Zr3PtS8 (R-3m), -1% biaxial strain in the (11-20) plane / GFN1-xTB (tight binding) (remark: doubtful) / electron effective mass 0.80 m0